Simulation summary

| Crystal | Symmetry | Case | Theory | Remark | Result |
|---|---|---|---|---|---|
| VTa3Ti2C4 | C2, no. 5 | - | PBEsol | doubtful: it relaxed to a cell whose proportions differ from the given one's by over 8% | volume 12.1 Å³/atom |
| half-Heusler IrNbGe | - | - | TM | - | hole mass (harmonic mean over directions) 0.671 m_e |
| SnPb4S3Se2 | Imm2, no. 44 | - | PBEsol | - | lattice constant a 4.205 Å; lattice constant b 5.964 Å; lattice constant c 21.06 Å; density 7.558 g/cm³; mean distance to the nearest neighbour 2.942 Å |
| RuCr3Ta4N4 | I4mm, no. 107 | - | mBEEF | - | energy of mixing from TaCrN and TaRuN in the P4/nmm structure 3.427 meV/atom |
| LiFeBr4 | I-4 | - | AM05 | - | formation energy -0.85 eV/atom |
| In2Ga3As2Sb3 | R3m | +1% biaxial strain in the (10-10) plane | r²SCAN | - | volume 29.2 Å³/atom |
| In4NPAs2 | P-4m2, no. 115 | - | TASK | - | computed band gap 0.18 eV |
| Pd2Rb4AsP3 | Pm, no. 6 | - | MACE-MPA-0 (machine-learned potential) | - | volume 30.4 Å³/atom |